H impurity at the (20-21) symmetric tilt boundary with [1-210] tilt axis in hexagonal close-packed Ru, most energetically favourable interstice, solute density of one atom per 0.72 nm² by r²SCAN (remark: this method missed its lab check) → E_seg relative to an interstitial site in bulk Ru (negative if bound) -0.25 eV